Simulation summary

* InSnSiSb in Pc, #7: r²SCAN+rVV10 V/N 31.2 Å³ per atom